HSE06 run on tetragonal cobalt vanadium silicide (Co2VSi3) in P-4m2 finished: mean atomic volume = 12.7 Å³/atom
r2SCAN run on rhombohedral lithium iron fluoride (LiFeF6) in R-3, fixed LiOsF6 cell (remark: doubtful: two programs disagree under PBEsol) finished: largest atomic spin magnetic moment = 2.392 μ_B